{"compound": "bare Mo(110)", "system": "reaction HfCp2Me2 → Hf(C5H5)2Me* + Me* (HfCp2Me2 = bis(cyclopentadienyl)dimethylhafnium), 1.12 nm² cell", "method": "r2SCAN+rVV10", "remark": "this method missed its lab check on barriers; a higher saddle may lie on the way; a lower path may exist; other bonds change too", "apparent barrier (transition state vs. separated reactants) [eV]": -2.18, "largest barrier from a minimum on the path itself [eV]": 0.17}
{"compound": "amorphous WO3 with 4.1 × 10¹⁴ OH/cm² (model of W native oxide)", "system": "reaction O-H* + MoO2Cl2 → O-MoO2Cl* + HCl at a full inhibitor layer of trimethoxy(propyl)silane (bound by Si(nPr)(OMe)3 + H* → SiC5H13O2* + CH4O; 2.0 per nm²), supercell area 1.46 nm², p_gas = 10 Pa", "method": "transition-state theory on ωB97M-V//r2SCAN+rVV10", "remark": "not checked against measurements; a product has no bond to the surface, and might desorb; a surface atom is drawn up, over an unknown barrier; from a constrained structure, not a true saddle; one patch of a glass that a learned potential made; the separated products may be too high; with estimated vibrations", "log10 of the net turnover frequency in s⁻¹ at 250 °C, neglecting competing reactions": -4.0, "log10 of the net turnover frequency in s⁻¹ at 400 °C, neglecting competing reactions": -3.3, "log10 of the net turnover frequency in s⁻¹ at 550 °C, neglecting competing reactions": -2.8}